Simulation summary

With HISS, we obtain for trigonal Ta2W3Co4 in P-3m1, trigonal a magnetic moment per atom of 0.93 μ_B/atom.
With r2SCAN+SOC, we obtain for monoclinic HfTi2Zn2Al2 in C2/m, monoclinic a DOS within ~0.4 eV of EF of 0.695 states/eV per atom.
With DFT-PBEsol, we obtain for UCoP2 in P4/nmm (+1% uniaxial strain along [001]) a magnetic moment per atom of 0.43 μ_B/atom.
With optB88-vdW, we obtain for rhombohedral SrTiH4 in R-3m, rhombohedral an atomic volume of 10.7 Å3/atom.
With DFT-r2SCAN, we obtain for trigonal Mg2PbF6 in P-31m, trigonal (remark: doubtful) a mh* (harmonic average over directions) of 1.241 m_0.
Measurements on CuAlS2 (chalcopyrite, I-42d) find a refractive index of 2.4. Calculations on monoclinic copper aluminum disulfide (CuAlS2) in Cm, monoclinic with DFT-r2SCAN yield a strong-absorption edge at α = 10 × 10⁴ cm⁻¹ of 2.619 eV, a R(589 nm) of 23.62 %, an optical constant n at 589 nm of 2.883, a k (589 nm) of 0.137, an optical constant n at 193 nm of 3.103 and a k (193 nm) of 1.499.
Calculations on orthorhombic Nb3SnC in Cmcm, orthorhombic with DFT-r2SCAN yield a crystallographic density Dx of 8.337 g cm⁻³, an avg. NN distance rNN of 2.331 Å, an a-axis lattice constant of 3.307 Å, a cell parameter along the b axis of 11.44 Å, a cell parameter along the c axis of 8.623 Å and an average of the 8 shortest interatomic distances from the Sn site of 2.888 Å.
With DFT-r2SCAN, we obtain for hexagonal V4GaC2As in P-6m2, hexagonal an a-axis lattice constant of 3.017 Å, a cell parameter along the c axis of 11.98 Å, a crystallographic density Dx of 6.550 g cm⁻³ and an avg. NN distance rNN of 2.177 Å.
Calculations on trigonal bismuth telluride (Bi2Te3) in P-3m1, trigonal (+2% (0001) biaxial strain) with GFN1-xTB (tight binding) yield a strain-induced change in total energy of 3.333 meV/atom and an average in-plane stress (tensile positive) of 0.903 GPa.
With DFT-r2SCAN, we obtain for cubic CrFe4Rh in F-43m, cubic (+0.75% (001) biaxial strain) (remark: doubtful) an orbital magnetic moment μL of the most magnetic species of -0.036 μB, a strain-induced change in total energy of 1.398 meV/atom and an average in-plane stress (tensile positive) of 2.226 GPa.
With DFT-r2SCAN, we obtain for monoclinic Zr2TiPd2Ni2As4 in Pm, monoclinic (+3% (001) biaxial strain) a first-shell Ni bond distance (max.) of 2.864 Å and a lattice strain perpendicular to the (001) planes of -2.275 %.
Calculations on monoclinic C16H12O2 in P21, monoclinic with r2SCANh yield a calculated band-gap energy of 3.60 eV.
With DFT-PBEsol, we obtain for Pt4GeS4Se in R3m an atomic volume of 16.3 Å3/atom.
Calculations on orthorhombic Zr3Nb3Ir2 in Pmm2, orthorhombic (keeping the Ti3Nb3Ir2 lattice) with DFT-r2SCAN yield an avg. NN distance rNN of 2.590 Å and an average of the 14 shortest interatomic distances from the Zr site of 2.949 Å.
With DFT-PBEsol, we obtain for tetragonal ordered Rb0.5K0.5Br0.5I0.5 in P4/mmm, tetragonal (under biaxial strain of +1.6% in the (110) plane, other dimensions fixed) an avg. NN distance rNN of 3.459 Å, a min. K–1NN distance of 3.459 Å and a first-shell K bond distance (max.) of 3.573 Å.
With rVV10, we obtain for orthorhombic ordered Hf0.5Zr0.5Se5 in Amm2, orthorhombic (-2.4% (001) biaxial strain) an atomic volume of 26.0 Å3/atom.
With DFT-HSE06, we obtain for tetragonal Ag2CdSiTe4 in I-4, tetragonal (keeping the Ag2ZnSiTe4 lattice) a calculated band-gap energy of 1.62 eV.
In the lab, unstrained Nb2O5 (phase not stated) shows an electron mass of 3 m_e (density-of-states). Calculations on R-niobium pentoxide (uniaxially strained by -1.2% along [001]) with GLLB-SC yield an electron effective mass m* of 0.71 m_0.
With DFT-PBEsol, we obtain for tetragonal ordered Sr0.5Ca0.5Ni4Sn2 in I422, tetragonal an atomic volume of 16.3 Å3/atom.
Calculations on NbSi in F-43m with optB88-vdW (remark: doubtful: it includes the strain energy of another functional's geometry) yield a heat of formation of 0.88 eV per atom.
With vdW-DF2, we obtain for PuCoC2 in Amm2 (+1.5% biaxial strain in the (001) plane) a magnetic moment per atom of 1.24 μ_B/atom.
Calculations on tetragonal Ta3Nb4Fe in P4/mmm, tetragonal ((100)-layered antiferromagnetic order) with DFT-PBEsol (remark: doubtful: differences from other cells or methods may come from unequal k-meshes, smearings or other settings) yield an atomic volume of 16.6 Å3/atom.
Calculations on hexagonal TlGaSSe in P63mc, hexagonal with HSE06+D3 yield a calculated band-gap energy of 0.98 eV.
With MGGAC, we obtain for orthorhombic ordered Cs2SnCl2I0.5Br1.5 in Amm2, orthorhombic (remark: doubtful) an optical constant n at 193 nm of 1.665 and a k (193 nm) of 0.680.
Calculations on cubic AgCr4MnSe8 in F-43m, cubic (under biaxial strain of -2.4% in the (001) plane, other dimensions fixed) with PET-OMat-S (machine-learned potential) yield a strain-induced change in total energy of 12.11 meV/atom and an average in-plane stress (tensile positive) of -3.912 GPa.
With DFT-HSE06, we obtain for rhombohedral lanthanum yttrium oxide (LaYO3) in R-3, rhombohedral (at a pressure of 9 GPa) an atomic volume of 14.9 Å3/atom.
Calculations on rhombohedral ordered Mg0.6Hg0.4Se0.2Te0.8 in R3m, rhombohedral (keeping the Cd3Hg2SeTe4 lattice) with DFT-HSE06 yield an avg. NN distance rNN of 2.792 Å and an average of the 4 shortest interatomic distances from the Mg site of 2.798 Å.
Calculations on monoclinic Na2PbHfSe4 in P2/m, monoclinic with DFT-PBEsol yield an atomic volume of 24.9 Å3/atom.
With DFT-r2SCAN, we obtain for orthorhombic FeBi3O7 in C2221, orthorhombic (remark: not the ground state) an atomic volume of 13.7 Å3/atom.
With DFT-PBEsol, we obtain for orthorhombic TaVAl6 in Cmmm, orthorhombic (+2% (010) biaxial strain) a DOS within ~0.4 eV of EF of 0.271 states/eV per atom, a strain-induced change in total energy of 12.03 meV/atom and an average in-plane stress (tensile positive) of 6.156 GPa.
With r2SCAN-L, we obtain for trigonal ZrMo4Se10 in P-3m1, trigonal a DOS within ~0.4 eV of EF of 0.601 states/eV per atom.
Calculations on cubic ZrRuMnAl in F-43m, cubic with DFT-PBEsol yield a magnetic moment per atom of 0.49 μ_B/atom.